First-principles data

Q: What does HLE16 give for the (100) facet of ordered Hg0.5Zn0.5Se [Pna21] (7.2 Å thick film)?
A: The calculated electronic band gap is 1.92 eV.

Q: What does r2SCAN give for the (100) surface of Nb2CN [Imm2] (8.9 Å film)?
A: The calculated electronic band gap is 0.00 eV.

Task: estimate the HSE06 result for the (11-20) facet of ordered Mg0.5Zn0.5S [P3m1] (3.9 Å thick film).
Answer: calculated electronic band gap 4.46 eV

Task: estimate the PBEsol result for Ta3Co8Sn [R3m].
Answer: calculated electronic band gap 0.00 eV

Q: What does HSE06 give for a (0001)-oriented film of LaBr3 (around 11 angstroms thick, outermost bromine swapped out for chlorine)?
A: The calculated electronic band gap is 4.48 eV.

Task: estimate the HISS+SOC result for NaSr3Sb2H [Immm].
Answer: calculated electronic band gap 1.59 eV

Task: estimate the sX-LDA result for the (100) facet of RbNaS [P4/nmm] (11.6 Å thick film).
Answer: calculated electronic band gap 2.25 eV

Task: estimate the HSE12s result for the (110) facet of TaNb10 [C2/m] (9.6 Å thick film).
Answer: calculated electronic band gap 0.00 eV